OH/H-terminated Ge(100)-(2×1) (one of each per dimer, all OH on one side of the row), etch step (*Ge)2(*GeH)Ge(OH) + HCl(g) → (*Ge)2GeCl(OH) + *GeH2 (HCl breaking the Ge-Ge dimer bond), at the Ge coordinated before reaction to one O (1.80 Å) and three Ge (2.44, 2.45, 2.51 Å), the 2.51 Å bond breaking, 1.28 nm² cell by r2SCAN+rVV10 (remark: not checked against measurements; a proton is already shared or passed in the adsorbed state) -> reactant adsorption energy (negative if bound) -0.79 eV